{"compound": "rhombohedral CuZnO2", "space_group": "R-3m, no. 166", "system": "pressurized to 12 GPa", "method": "LDA", "net moment [μB/atom]": 0.25}
{"compound": "A7 Sb", "system": "(0001) in-plane biaxial strain of -1.2%", "method": "PBEsol", "strain normal to the (0001) plane [%]": 1.349}
{"compound": "tetragonal Pb2SbBr", "space_group": "P4/mmm, no. 123", "system": "fixed Pb2SbCl cell", "method": "AM05+SOC", "density of states within about 0.2 eV of the Fermi level [states/eV per atom]": 0.268}
{"compound": "tetragonal Ba3HfTi2O9", "space_group": "P4mm, no. 99", "method": "MACE-MPA-0 (machine-learned potential)", "volume [Å³/atom]": 13.8}
{"compound": "CaCeCoO4", "space_group": "Aem2", "method": "LDA", "energy of formation [eV/atom]": -2.84}
{"compound": "trigonal ordered AlSe0.75S0.25", "space_group": "P3m1, no. 156", "method": "PBEsol+D3(BJ)", "mean electron mass [m_e]": 0.78}
{"compound": "triclinic ordered ZrBr2.5Cl1.5", "space_group": "P1, no. 1", "system": "(010) in-plane biaxial strain of -2.4%", "method": "PBE+D3(BJ)", "computed band gap [eV]": 2.73}
{"compound": "cubic Ni2AgSn", "space_group": "Fm-3m, no. 225", "system": "uniaxially strained by +3% along [111], zero transverse strain", "method": "PBEsol", "computed band gap [eV]": 0.00}